* ordered Ga<sub>0.5</sub>Al<sub>0.5</sub>P<sub>0.25</sub>Sb<sub>0.75</sub> in Pmm2, #25: PET-OMat-S (machine-learned potential) shear modulus (Hill average) 31.39 GPa, Young's modulus (Hill average) 78.43 GPa, highest zone-centre vibration of the computed cell 392.1 cm⁻¹, Poisson's ratio (Hill average) 0.249, Vickers hardness (empirical estimate) 4.740 GPa, longitudinal speed of sound in a polycrystal 4.601 km/s